Relaxed structures from a DFT study of Cr on Cd's site in Mg3CdTe4 (P-43m)

They can include metastable forms and reference structures, such as a clean host or a free molecule. Learned potentials proposed many of the starting structures, and made any amorphous part.

A periodic cell (Cd5CrMg18Te24, charge +4), relaxed in r2SCAN+rVV10:
48
Lattice="6.4584 -6.4584 6.4584 6.4584 -6.4584 -6.4584 6.4584 12.9167 0" pbc="T T T"
Cr 12.904 6.465 -6.442
Te 7.878 -5.028 -5.032
Te 11.483 5.04 -5.032
Te 11.284 -1.667 -4.806
Te 8.089 1.67 -4.807
Mg 9.686 0.003 -3.271
Mg 9.78 -6.519 -3.189
Mg 6.377 -3.145 -3.186
Mg 12.991 3.146 -3.189
Mg 9.593 6.525 -3.19
Te 8.095 -8.083 -1.68
Te 11.25 -4.782 -1.661
Te 8.134 -1.671 -1.677
Te 11.241 1.672 -1.674
Te 8.123 4.782 -1.667
Te 11.28 8.082 -1.668
Te 14.54 -1.563 -1.585
Te 4.84 1.566 -1.579
Te 7.852 11.499 -1.402
Mg 16.054 -3.293 -0.085
Mg 3.317 3.291 -0.084
Cd 6.463 -6.463 -0.02
Cd 12.895 -6.353 -0.006
Mg 9.691 -3.216 0.021
Cd 6.577 -0.021 -0.006
Cd 12.797 0.013 -0.009
Mg 9.676 3.216 0.019
Cd 6.485 6.348 -0.004
Mg 9.61 -9.607 0.073
Mg 9.764 9.608 0.073
Te 11.274 -8.063 1.614
Te 8.06 -4.848 1.634
Te 4.844 -1.634 1.609
Te 14.523 1.637 1.606
Te 11.313 4.847 1.631
Te 8.095 8.071 1.61
Te 11.254 -1.63 1.67
Te 8.117 1.628 1.672
Mg 9.74 -6.367 3.178
Mg 12.881 -3.238 3.236
Mg 6.561 -3.145 3.17
Mg 12.803 3.137 3.17
Mg 6.486 3.234 3.236
Mg 9.634 6.372 3.169
Mg 9.688 0 3.265
Te 8.045 -1.622 4.899
Te 11.326 1.617 4.906
Te 5.049 -5.029 5.041

A periodic cell (Cd5CrMg18Te24, charge +4, net moment 4 μB), relaxed in r2SCAN+rVV10:
48
Lattice="6.4584 -6.4584 6.4584 6.4584 -6.4584 -6.4584 6.4584 12.9167 0" pbc="T T T"
Te 7.962 -4.967 -4.957
Te 11.415 4.969 -4.958
Mg 6.395 -3.232 -3.26
Mg 9.694 -0.002 -3.272
Mg 12.98 3.227 -3.256
Mg 9.678 6.53 -3.252
Mg 9.704 -6.528 -3.244
Te 11.229 -4.814 -1.67
Te 8.099 -1.68 -1.71
Te 11.269 1.683 -1.703
Te 8.147 4.829 -1.682
Te 8.109 -8.11 -1.632
Te 4.812 -4.81 -1.63
Te 14.499 -1.599 -1.606
Te 4.871 1.603 -1.605
Te 1.501 -1.499 -1.481
Te 17.859 1.506 -1.491
Mg 16.128 -3.209 -0.05
Mg 3.244 3.215 -0.056
Cr 12.91 -12.908 0.002
Cd 12.879 -6.403 0.014
Mg 3.253 -3.237 0.035
Mg 9.669 -3.235 0.002
Cd 6.532 -0.053 -0.011
Cd 12.847 0.042 -0.005
Mg 9.704 3.228 -0.004
Mg 16.121 3.236 0.043
Cd 6.51 6.393 0.002
Cd 12.919 6.452 -0.035
Te 8.074 -4.839 1.642
Te 14.547 -4.779 1.622
Te 11.248 -1.611 1.639
Te 8.108 1.625 1.636
Te 4.818 4.791 1.615
Te 11.294 4.836 1.641
Te 8.128 8.072 1.643
Te 11.239 -8.061 1.651
Te 4.866 -1.669 1.656
Te 14.498 1.671 1.66
Mg 12.901 -3.214 3.235
Mg 6.472 3.214 3.236
Mg 9.681 6.396 3.242
Mg 9.683 -6.4 3.25
Mg 6.524 -3.23 3.255
Mg 9.678 -0.005 3.283
Mg 12.848 3.23 3.262
Te 8.059 -1.61 4.885
Te 11.297 1.607 4.886

A periodic cell (Cd5CrMg18Te24, net moment 4 μB), relaxed in r2SCAN+rVV10 with forces of up to 0.12 eV/Å left:
48
Lattice="6.4584 -6.4584 6.4584 6.4584 -6.4584 -6.4584 6.4584 12.9167 0" pbc="T T T"
Te 8.061 -4.847 -4.994
Te 11.304 4.857 -4.998
Te 11.305 -1.615 -4.819
Te 8.062 1.619 -4.821
Mg 9.648 -6.449 -3.314
Mg 6.467 -3.259 -3.312
Mg 12.899 3.266 -3.316
Mg 9.718 6.454 -3.314
Mg 12.904 -3.241 -3.228
Mg 9.683 0.003 -3.228
Mg 6.462 3.243 -3.226
Te 4.853 -4.85 -1.682
Te 11.23 -4.834 -1.663
Te 8.09 -1.675 -1.665
Te 11.279 1.68 -1.669
Te 8.138 4.837 -1.663
Te 14.523 4.844 -1.683
Te 14.522 -1.64 -1.622
Te 4.849 1.638 -1.617
Te 11.288 -11.288 -1.462
Te 8.09 11.282 -1.47
Cd 12.868 -6.454 -0.007
Mg 3.296 -3.293 0.017
Mg 16.107 -3.267 -0.014
Mg 9.665 -3.248 0.017
Cd 6.473 -0.04 -0.002
Cd 12.896 0.036 -0.011
Mg 3.265 3.268 -0.013
Mg 9.703 3.251 0.015
Mg 16.079 3.289 0.02
Cd 6.507 6.454 0
Cd 12.918 6.454 0.008
Te 11.277 -1.634 1.622
Te 8.092 1.637 1.623
Te 11.236 -8.067 1.662
Te 8.078 -4.84 1.681
Te 4.851 -1.673 1.663
Te 14.514 1.671 1.657
Te 11.292 4.839 1.681
Te 8.137 8.072 1.668
Mg 9.687 0.002 3.219
Mg 9.658 -6.465 3.317
Mg 6.451 -3.262 3.316
Mg 12.921 3.261 3.313
Mg 9.716 6.465 3.319
Te 8.092 -1.61 4.835
Te 11.283 1.611 4.839
Cr 6.462 -6.459 6.417

A periodic cell (Cd5CrMg18Te24, charge -2), relaxed in r2SCAN+rVV10:
48
Lattice="6.4584 -6.4584 6.4584 6.4584 -6.4584 -6.4584 6.4584 12.9167 0" pbc="T T T"
Te 7.886 -4.977 -4.959
Te 11.439 4.95 -4.952
Te 11.237 -1.683 -4.828
Te 8.108 1.668 -4.831
Mg 9.593 -6.426 -3.321
Mg 6.445 -3.299 -3.29
Mg 12.914 3.291 -3.292
Mg 9.757 6.425 -3.31
Mg 12.887 -3.249 -3.233
Mg 9.681 0.002 -3.242
Mg 6.464 3.227 -3.224
Te 11.241 -4.857 -1.675
Te 8.083 -1.666 -1.677
Te 11.292 1.651 -1.672
Te 8.116 4.836 -1.674
Te 8.131 -8.132 -1.647
Te 14.534 -1.647 -1.643
Te 4.819 1.625 -1.627
Te 11.231 8.122 -1.639
Te 17.831 1.535 -1.532
Te 7.992 11.344 -1.54
Cd 12.911 6.447 -0.064
Cd 12.891 -6.48 0.013
Mg 9.667 -3.261 -0.011
Mg 3.189 -3.186 -0.016
Mg 16.204 -3.15 0.045
Cd 6.447 -0.041 -0.009
Cd 12.916 0.01 -0.003
Mg 9.694 3.24 -0.016
Mg 16.178 3.173 -0.031
Cd 6.469 6.455 0.02
Mg 3.141 3.122 0.063
Te 8.086 -4.835 1.65
Te 11.265 -1.649 1.624
Te 8.092 1.629 1.619
Te 14.543 1.637 1.64
Te 11.264 4.822 1.646
Te 11.237 -8.107 1.661
Te 4.817 -1.649 1.65
Te 8.115 8.096 1.662
Mg 9.673 -0.014 3.238
Mg 9.64 -6.501 3.284
Mg 6.427 -3.276 3.265
Mg 12.92 3.252 3.255
Mg 9.714 6.489 3.28
Te 8.095 -1.668 4.827
Te 11.26 1.639 4.824
Cr 12.906 6.428 6.36

A periodic cell (Cd5CrMg18Te24, charge -2, net moment 4 μB), relaxed in r2SCAN+rVV10 with forces of up to 0.10 eV/Å left:
48
Lattice="6.4584 -6.4584 6.4584 6.4584 -6.4584 -6.4584 6.4584 12.9167 0" pbc="T T T"
Te 11.346 4.882 -4.87
Te 8.039 -4.855 -4.84
Te 11.269 -1.656 -4.824
Te 8.104 1.671 -4.817
Mg 9.652 -6.439 -3.254
Mg 12.912 3.27 -3.27
Mg 9.731 6.445 -3.27
Mg 6.459 -3.249 -3.243
Mg 12.91 -3.228 -3.225
Mg 9.692 0.01 -3.243
Mg 6.448 3.225 -3.219
Te 11.288 1.65 -1.657
Te 8.107 4.815 -1.666
Te 14.578 4.791 -1.652
Te 4.8 -4.797 -1.642
Te 11.274 -4.819 -1.645
Te 8.101 -1.631 -1.649
Te 14.563 -1.642 -1.643
Te 4.806 1.632 -1.63
Mg 9.729 -9.724 -0.032
Cd 12.914 -6.476 0.021
Mg 9.683 -3.231 0.003
Mg 16.191 -3.18 0.031
Cr 0.022 0.02 0.002
Cd 6.44 -0.019 0.008
Cd 12.926 0.007 -0.008
Mg 3.181 3.186 0.032
Mg 9.686 3.229 -0.005
Cd 12.918 6.446 -0.008
Cd 6.474 6.465 0.001
Mg 9.638 9.722 -0.037
Te 4.795 -1.647 1.64
Te 11.278 -1.632 1.64
Te 8.089 1.635 1.637
Te 14.563 1.644 1.634
Te 11.253 -8.107 1.665
Te 8.103 -4.8 1.656
Te 11.255 4.8 1.658
Te 8.111 8.106 1.655
Mg 6.423 -3.256 3.249
Mg 9.678 -0.004 3.242
Mg 12.932 3.244 3.244
Mg 9.638 -6.49 3.267
Mg 9.719 6.491 3.262
Te 8.094 -1.66 4.811
Te 11.268 1.648 4.814
Te 4.885 -4.872 4.866
Te 14.476 4.863 4.86

A periodic cell (Cd5CrMg18Te24, charge -1, net moment 5 μB), relaxed in r2SCAN+rVV10 with forces of up to 0.10 eV/Å left:
48
Lattice="6.4584 -6.4584 6.4584 6.4584 -6.4584 -6.4584 6.4584 12.9167 0" pbc="T T T"
Cr 6.476 -6.47 -6.427
Te 8.048 -4.842 -4.853
Te 11.324 4.853 -4.853
Te 11.284 -1.628 -4.829
Te 8.085 1.634 -4.833
Mg 9.639 -6.43 -3.265
Mg 6.469 -3.249 -3.251
Mg 12.901 3.258 -3.255
Mg 9.725 6.434 -3.26
Mg 12.912 -3.223 -3.224
Mg 9.684 0.005 -3.231
Mg 6.454 3.221 -3.223
Te 8.101 -8.103 -1.634
Te 4.812 -4.813 -1.635
Te 11.274 -4.828 -1.641
Te 8.086 -1.626 -1.633
Te 14.571 -1.644 -1.641
Te 4.8 1.641 -1.634
Te 11.287 1.633 -1.635
Te 8.091 4.829 -1.641
Mg 9.724 -9.722 -0.034
Cd 12.903 -6.478 -0.003
Mg 9.676 -3.236 -0.003
Mg 16.181 -3.202 0.035
Cd 6.431 -0.003 0.003
Cd 12.937 -0.003 -0.008
Mg 3.193 3.211 0.032
Mg 9.69 3.238 -0.004
Cd 6.474 6.479 0.009
Cd 12.913 6.457 -0.016
Mg 9.646 9.723 -0.037
Te 11.264 -8.093 1.642
Te 8.084 -4.821 1.638
Te 4.803 -1.635 1.639
Te 11.283 -1.637 1.629
Te 8.088 1.639 1.631
Te 14.562 1.632 1.632
Te 11.279 4.824 1.639
Te 8.111 8.099 1.65
Mg 9.688 0.002 3.231
Mg 12.949 3.248 3.241
Mg 9.643 -6.491 3.256
Mg 6.412 -3.258 3.252
Mg 9.734 6.499 3.269
Te 8.092 -1.642 4.811
Te 11.282 1.64 4.82
Te 4.887 -4.873 4.88
Te 14.494 4.86 4.856

A periodic cell (Cd5CrMg18Te24, charge +1, net moment 3 μB), relaxed in r2SCAN+rVV10:
48
Lattice="6.4584 -6.4584 6.4584 6.4584 -6.4584 -6.4584 6.4584 12.9167 0" pbc="T T T"
Te 8.006 -4.987 -4.965
Te 11.345 4.996 -4.956
Te 11.262 -1.663 -4.834
Te 8.105 1.662 -4.833
Mg 9.709 -6.517 -3.255
Mg 6.441 -3.273 -3.295
Mg 12.924 3.276 -3.298
Mg 9.685 0.001 -3.246
Mg 9.651 6.522 -3.245
Te 4.844 -4.835 -1.652
Te 11.24 -4.834 -1.66
Te 8.099 -1.696 -1.697
Te 11.273 1.696 -1.697
Te 8.127 4.832 -1.655
Te 14.529 4.833 -1.656
Te 14.49 -1.612 -1.623
Te 4.884 1.612 -1.616
Te 1.665 -1.579 -1.476
Te 17.716 1.581 -1.455
Cd 12.908 -6.425 -0.01
Mg 9.674 -3.236 0.01
Mg 16.119 -3.202 -0.04
Cd 6.51 -0.067 -0.003
Cd 12.865 0.062 -0.006
Mg 3.249 3.202 -0.043
Mg 9.697 3.236 0.012
Cd 6.467 6.424 -0.002
Cd 12.917 6.456 0.012
Mg 3.313 -3.283 0.051
Mg 16.058 3.286 0.055
Te 11.276 -8.081 1.631
Te 11.271 -1.62 1.625
Te 8.099 1.622 1.628
Te 8.1 8.086 1.635
Te 8.092 -4.849 1.666
Te 4.89 -1.698 1.679
Te 14.479 1.698 1.677
Te 11.279 4.851 1.669
Mg 12.921 -3.208 3.219
Mg 9.689 0.005 3.239
Mg 6.446 3.209 3.218
Mg 9.731 -6.434 3.251
Mg 6.493 -3.288 3.315
Mg 12.88 3.288 3.312
Mg 9.65 6.441 3.258
Te 8.094 -1.631 4.851
Te 11.283 1.637 4.859
Cr 12.915 6.446 6.358

A periodic cell (Cd11CrMg36Te48, charge +2, net moment 2 μB), relaxed in r2SCAN+rVV10:
96
Lattice="6.4584 12.9167 6.4584 6.4584 6.4584 -12.9167 -6.4584 12.9167 -6.4584" pbc="T T T"
Cr 0.009 19.355 -19.342
Te 1.515 20.893 -17.857
Mg 3.237 12.908 -16.135
Mg 0.05 16.131 -16.131
Mg 3.246 19.318 -16.126
Te 4.81 14.571 -14.562
Te 4.803 21.003 -14.568
Te 1.614 17.753 -14.536
Te 4.828 27.45 -14.542
Cd 0.006 12.925 -12.913
Cd 6.457 12.985 -12.913
Mg 3.232 16.155 -12.906
Cd -0.002 19.377 -12.865
Cd 6.46 19.378 -12.911
Mg 3.221 22.584 -12.913
Cd 6.454 25.787 -12.917
Mg 3.222 9.699 -12.849
Te 4.84 11.308 -11.296
Te 1.632 14.558 -11.279
Te 8.103 14.573 -11.269
Te -1.646 17.736 -11.262
Te 4.819 17.754 -11.278
Te 1.635 21.009 -11.266
Te 8.118 21.008 -11.254
Te 4.826 24.174 -11.285
Te 8.081 27.445 -11.288
Mg 3.2 6.519 -9.662
Mg -0.013 9.702 -9.67
Mg 6.398 9.705 -9.674
Mg 3.229 12.93 -9.681
Mg -3.211 12.976 -9.706
Mg 0.009 16.16 -9.676
Mg 6.448 16.157 -9.694
Mg 9.676 19.325 -9.693
Mg 3.219 19.371 -9.673
Mg 6.455 22.59 -9.676
Mg 3.239 25.818 -9.701
Te 4.835 8.081 -8.078
Te 8.098 11.249 -8.12
Te 1.65 11.274 -8.099
Te -1.62 14.538 -8.079
Te 4.831 14.558 -8.096
Te 1.623 17.751 -8.068
Te 8.074 17.761 -8.077
Te 4.804 21.02 -8.085
Te 1.638 24.202 -8.102
Te 8.115 24.168 -8.078
Te 4.825 27.48 -8.115
Te 11.427 20.871 -7.941
Mg 3.241 3.245 -6.464
Cd 0.05 12.916 -6.456
Cd 6.471 12.919 -6.479
Mg 3.229 16.146 -6.459
Mg 9.666 16.132 -6.518
Mg -3.217 16.163 -6.517
Cd 6.407 19.382 -6.456
Mg 3.203 22.604 -6.455
Cd -0.004 6.466 -6.447
Mg -3.222 9.675 -6.401
Mg 3.238 9.698 -6.446
Cd -0.022 19.381 -6.441
Te 11.377 17.856 -4.927
Te 1.634 8.097 -4.822
Te -1.621 11.293 -4.839
Te 4.846 11.29 -4.832
Te 1.648 14.551 -4.821
Te 8.124 14.562 -4.835
Te -1.662 17.707 -4.818
Te 4.81 17.744 -4.817
Te 1.62 21.024 -4.784
Te 8.068 21.007 -4.825
Te 4.799 24.204 -4.812
Mg 6.455 16.145 -3.251
Mg 0.063 3.239 -3.231
Mg 3.231 6.472 -3.223
Mg 0.01 9.696 -3.221
Mg 6.455 9.687 -3.226
Mg 3.241 12.911 -3.237
Mg 0.001 16.125 -3.234
Mg 3.212 19.36 -3.215
Mg -0.063 22.596 -3.239
Te 4.828 14.56 -1.651
Te 8.097 17.744 -1.652
Te 1.615 4.849 -1.613
Te 4.817 8.101 -1.623
Te 1.637 11.296 -1.634
Te 1.629 17.716 -1.629
Te 4.794 21.022 -1.626
Te 1.514 24.325 -1.519
Mg 3.222 9.7 -0.005
Cd 6.457 12.923 -0.047
Mg 3.237 16.131 0
Te 4.836 11.305 1.623
Te 8.087 14.547 1.616
Te 4.835 17.708 1.661
Mg 3.218 6.452 3.219

A periodic cell (Cd11CrMg36Te48, net moment 4 μB), relaxed in r2SCAN+rVV10:
96
Lattice="6.4584 12.9167 6.4584 6.4584 6.4584 -12.9167 -6.4584 12.9167 -6.4584" pbc="T T T"
Mg 3.227 12.901 -16.127
Te 1.615 17.756 -14.596
Mg 3.186 9.726 -12.87
Cd -0.03 12.942 -12.914
Mg 3.21 16.165 -12.948
Cd -0.005 19.376 -12.933
Mg 3.223 22.598 -12.929
Cd 6.454 25.821 -12.919
Te 4.824 11.308 -11.276
Te 1.637 14.565 -11.295
Te -1.637 17.748 -11.288
Te 4.806 17.75 -11.301
Te 1.626 21.009 -11.29
Te 8.102 21.009 -11.264
Te 4.816 24.187 -11.287
Te 8.086 27.439 -11.264
Mg 6.476 9.659 -9.755
Mg -0.016 9.688 -9.669
Mg 3.224 12.932 -9.688
Mg 0.006 16.157 -9.699
Mg 6.443 16.154 -9.71
Mg 3.221 19.379 -9.692
Mg 6.451 22.602 -9.683
Mg 3.225 25.83 -9.695
Mg 6.429 29.088 -9.744
Mg -3.254 12.896 -9.624
Mg 9.704 19.399 -9.633
Te 4.833 8.079 -8.14
Te 1.64 11.283 -8.099
Te 8.088 11.257 -8.127
Te -1.613 14.555 -8.105
Te 4.822 14.563 -8.099
Te 1.632 17.749 -8.087
Te 8.065 17.744 -8.107
Te 4.807 21.014 -8.089
Te 1.633 24.205 -8.087
Te 8.064 24.206 -8.077
Te 4.805 27.495 -8.113
Te 11.28 21.006 -7.961
Mg 3.243 9.673 -6.485
Cd 0.011 12.918 -6.459
Cd 6.456 12.901 -6.486
Mg 3.229 16.149 -6.458
Mg 9.651 16.113 -6.505
Mg -3.197 16.178 -6.496
Cd 0.011 19.4 -6.451
Cd 6.444 19.378 -6.458
Cd 0.023 6.43 -6.449
Mg -3.19 9.642 -6.401
Mg 3.224 22.61 -6.448
Te -4.831 14.536 -4.961
Te 11.299 17.751 -4.976
Te 1.644 8.1 -4.831
Te -1.609 11.284 -4.81
Te 4.825 11.274 -4.838
Te 8.083 14.535 -4.838
Te 1.643 14.552 -4.822
Te -1.618 17.746 -4.835
Te 4.817 17.742 -4.818
Te 1.639 21.029 -4.793
Te 8.066 21.01 -4.807
Te 4.803 24.21 -4.802
Mg -3.253 12.939 -3.286
Mg 9.712 19.347 -3.289
Mg -0.019 3.205 -3.167
Mg 3.237 6.472 -3.232
Mg 0.021 9.692 -3.217
Mg 6.461 9.693 -3.232
Mg 3.24 12.914 -3.233
Mg -0.002 16.141 -3.235
Mg 6.46 16.139 -3.237
Mg -3.23 19.362 -3.248
Mg 3.226 19.369 -3.215
Mg 0.022 22.626 -3.169
Te -1.65 14.548 -1.655
Te 8.118 17.727 -1.654
Te -1.64 20.986 -1.65
Te 1.635 4.847 -1.643
Te -1.639 8.104 -1.643
Te 4.825 8.11 -1.629
Te 1.655 11.287 -1.622
Te 4.83 14.55 -1.632
Te 1.632 17.724 -1.629
Te 4.833 20.985 -1.615
Te 1.629 24.199 -1.486
Cd 0.001 6.478 -0.002
Mg 3.251 9.708 0.027
Cd 0.001 12.928 -0.005
Cd 6.46 12.92 0.014
Mg 3.233 16.14 0.009
Mg 9.673 16.133 0.023
Te 1.642 8.104 1.637
Te 4.843 11.301 1.683
Te 8.082 14.538 1.679
Te 4.832 17.718 1.658
Cr 6.46 12.919 6.439

A periodic cell (Cd11CrMg36Te48, charge -1, net moment 5 μB), relaxed in r2SCAN+rVV10:
96
Lattice="6.4584 12.9167 6.4584 6.4584 6.4584 -12.9167 -6.4584 12.9167 -6.4584" pbc="T T T"
Cr 0.011 19.363 -19.353
Te 1.6 20.984 -17.766
Mg 3.185 19.409 -16.185
Mg 3.234 25.826 -16.138
Te 4.821 14.553 -14.552
Te 1.639 17.738 -14.557
Te 4.817 21 -14.556
Te 4.815 27.476 -14.555
Mg 3.224 16.15 -12.918
Cd -0.003 19.375 -12.934
Mg 3.231 22.605 -12.924
Te 4.819 11.274 -11.276
Te 8.095 14.55 -11.276
Te 1.635 14.552 -11.278
Te -1.634 17.744 -11.282
Te 4.826 17.738 -11.278
Te 1.634 21.01 -11.281
Te 8.107 21 -11.266
Te 4.829 24.195 -11.279
Mg 6.486 9.652 -9.721
Mg 3.232 12.911 -9.691
Mg -0.009 16.138 -9.684
Mg 6.47 16.154 -9.675
Mg 3.232 19.377 -9.683
Mg 6.474 22.604 -9.679
Mg 3.24 25.844 -9.685
Mg 6.431 29.096 -9.721
Te 4.816 8.099 -8.1
Te 1.632 11.284 -8.09
Te 8.082 11.279 -8.093
Te -1.65 14.556 -8.097
Te 4.82 14.554 -8.092
Te 1.632 17.739 -8.095
Te 8.108 17.738 -8.088
Te 4.825 21.013 -8.086
Te 1.64 24.205 -8.089
Te 8.105 24.192 -8.077
Te 4.836 27.472 -8.09
Mg 3.229 9.681 -6.461
Cd -0.021 12.917 -6.46
Cd 6.47 12.923 -6.453
Mg 3.231 16.151 -6.452
Cd 6.482 19.38 -6.452
Mg 9.734 22.558 -6.489
Cd 6.457 25.825 -6.46
Mg -3.271 16.107 -6.424
Mg 9.733 16.186 -6.418
Cd 0.001 19.379 -6.446
Mg 3.232 22.61 -6.441
Te 1.633 8.094 -4.819
Te -1.651 11.282 -4.822
Te 4.822 11.281 -4.825
Te 1.633 14.551 -4.823
Te 8.101 14.558 -4.824
Te -1.639 17.737 -4.833
Te 4.826 17.749 -4.817
Te 11.317 17.771 -4.844
Te 1.629 21.016 -4.815
Te 8.107 21.017 -4.811
Te 4.824 24.208 -4.814
Mg 9.727 19.34 -3.264
Mg 3.221 6.453 -3.224
Mg -0.011 9.695 -3.237
Mg 6.462 9.692 -3.225
Mg 3.231 12.918 -3.225
Mg -0.011 16.147 -3.227
Mg 6.473 16.153 -3.225
Mg 3.228 19.386 -3.219
Mg 0.031 22.643 -3.186
Mg 6.454 22.599 -3.231
Mg 3.188 25.799 -3.19
Te 1.638 4.815 -1.637
Te 4.822 8.095 -1.637
Te 1.633 11.279 -1.634
Te 4.828 14.556 -1.633
Te 1.634 17.736 -1.629
Te 8.099 17.752 -1.632
Te 4.819 21.018 -1.624
Te 1.6 24.234 -1.601
Cd 0 6.444 0.001
Mg 3.235 9.694 0.01
Cd 0.004 12.932 0.005
Cd 6.464 12.922 0.022
Mg 3.235 16.146 0.018
Mg 9.686 16.143 -0.004
Cd 0.003 19.396 0.005
Cd 6.451 19.372 -0.003
Mg 3.185 22.644 -0.033
Te 4.823 11.28 1.646
Te 8.104 14.561 1.646
Te 4.839 17.735 1.647
Te 1.648 21.016 1.648
Mg 3.229 19.364 3.229
Mg 3.28 12.951 3.281
Mg 6.427 16.101 3.274
Te 4.87 14.51 4.872

A periodic cell (Cd11CrMg36Te48, charge +1, net moment 3 μB), relaxed in r2SCAN+rVV10:
96
Lattice="6.4584 12.9167 6.4584 6.4584 6.4584 -12.9167 -6.4584 12.9167 -6.4584" pbc="T T T"
Mg 3.243 12.898 -16.112
Mg 0.04 16.159 -16.146
Mg 3.224 25.824 -16.131
Te 4.798 20.999 -14.561
Te 4.824 14.559 -14.537
Te 1.624 17.741 -14.518
Te 4.822 27.46 -14.527
Mg 3.163 9.74 -12.867
Cd -0.04 12.959 -12.895
Cd 6.463 12.95 -12.89
Mg 3.228 16.143 -12.893
Cd -0.007 19.376 -12.874
Cd 6.449 19.383 -12.907
Mg 3.211 22.59 -12.914
Cd 6.453 25.813 -12.892
Te 4.825 11.287 -11.278
Te 1.63 14.553 -11.259
Te -1.638 17.733 -11.25
Te 4.815 17.748 -11.267
Te 1.626 21.011 -11.258
Te 8.086 21.021 -11.257
Te 4.802 24.189 -11.278
Te 8.1 14.563 -11.248
Te 8.098 27.439 -11.249
Mg 3.246 6.493 -9.7
Mg 6.425 9.649 -9.715
Mg -0.015 9.7 -9.654
Mg 3.233 12.919 -9.667
Mg 0.011 16.156 -9.657
Mg 6.447 16.155 -9.676
Mg 3.217 19.372 -9.662
Mg 9.654 19.374 -9.669
Mg -0.001 22.609 -9.659
Mg 6.435 22.607 -9.669
Mg 3.226 25.837 -9.682
Mg -3.244 12.938 -9.631
Te 4.829 8.085 -8.079
Te 8.076 11.239 -8.128
Te 1.647 11.276 -8.077
Te -1.619 14.54 -8.063
Te 4.824 14.556 -8.079
Te 8.069 17.763 -8.067
Te 4.794 21.029 -8.067
Te 1.634 24.216 -8.071
Te 8.056 24.219 -8.069
Te 4.812 27.509 -8.11
Te 1.623 17.754 -8.047
Te 11.277 20.985 -7.976
Cd 6.481 12.915 -6.473
Mg -3.24 16.117 -6.47
Mg 9.697 16.175 -6.485
Mg 3.225 3.231 -6.427
Cd 0.036 6.439 -6.44
Mg -3.177 9.638 -6.372
Mg 3.243 9.691 -6.436
Cd 0.041 12.92 -6.43
Mg 3.231 16.149 -6.435
Cd -0.023 19.385 -6.407
Cd 6.417 19.392 -6.437
Mg 3.203 22.614 -6.421
Te -4.906 14.376 -4.906
Te 11.433 17.856 -4.93
Te 1.658 8.081 -4.802
Te -1.588 11.269 -4.8
Te 4.847 11.29 -4.818
Te 1.652 14.551 -4.791
Te 8.126 14.576 -4.837
Te -1.67 17.702 -4.81
Te 4.816 17.747 -4.796
Te 1.613 21.038 -4.752
Te 8.073 21.014 -4.803
Te 4.787 24.219 -4.776
Mg 0.007 3.224 -3.186
Mg 3.238 6.452 -3.19
Mg 0.04 9.678 -3.193
Mg -3.212 12.851 -3.212
Mg 3.25 12.911 -3.209
Mg -0.003 16.135 -3.212
Mg 6.468 16.147 -3.229
Mg 3.217 19.369 -3.195
Mg -0.015 22.639 -3.155
Te 8.131 17.741 -1.654
Te 1.624 4.822 -1.596
Te 4.818 8.103 -1.598
Te 1.654 11.288 -1.6
Te 4.836 14.565 -1.622
Te 1.626 17.728 -1.61
Te 4.829 20.997 -1.604
Te 1.592 24.262 -1.408
Mg 3.242 9.704 0.046
Cd 6.452 12.927 0.012
Mg 3.234 16.142 0.023
Te 4.836 11.309 1.688
Te 8.085 14.547 1.674
Te 4.844 17.722 1.665
Cr 6.428 12.972 6.395

A periodic cell (Cd5CrMg18Te24, net moment 4 μB), relaxed in r2SCAN+rVV10:
48
Lattice="6.4584 -6.4584 6.4584 6.4584 -6.4584 -6.4584 6.4584 12.9167 0" pbc="T T T"
Te 7.934 -4.838 -4.841
Te 11.26 -1.656 -4.826
Te 8.095 1.659 -4.844
Te 11.422 4.827 -4.813
Mg 9.619 -6.439 -3.263
Mg 9.673 0.006 -3.253
Mg 6.422 -3.188 -3.19
Mg 12.93 -3.213 -3.221
Mg 6.457 3.22 -3.221
Mg 12.955 3.176 -3.174
Mg 9.754 6.442 -3.238
Te 11.266 -4.824 -1.674
Te 8.102 4.83 -1.66
Te 8.132 -8.115 -1.611
Te 8.101 -1.618 -1.626
Te 14.6 -1.634 -1.627
Te 4.786 1.638 -1.635
Te 11.276 1.604 -1.618
Te 11.259 8.112 -1.607
Mg 9.773 -9.705 -0.003
Cd 12.898 -6.438 -0.014
Mg 9.702 -3.233 -0.008
Mg 16.213 -3.208 0.022
Cd 6.442 0.017 -0.004
Cd 12.947 -0.014 0.008
Cr 19.349 -0.007 -0.002
Mg 3.166 3.197 0.014
Mg 9.668 3.229 -0.018
Cd 6.471 6.432 0.02
Cd 12.918 6.442 -0.009
Mg 9.609 9.705 -0.02
Te 8.095 -4.821 1.611
Te 4.765 -1.616 1.602
Te 11.301 -1.639 1.63
Te 8.095 1.642 1.638
Te 14.615 1.612 1.618
Te 11.287 4.794 1.627
Te 11.267 -8.052 1.658
Te 8.117 8.054 1.657
Mg 6.468 -3.172 3.158
Mg 9.697 0.001 3.226
Mg 12.926 3.171 3.191
Mg 9.625 -6.46 3.257
Mg 9.766 6.466 3.257
Te 4.974 -4.821 4.823
Te 8.085 -1.617 4.817
Te 11.3 1.617 4.834
Te 14.419 4.839 4.827
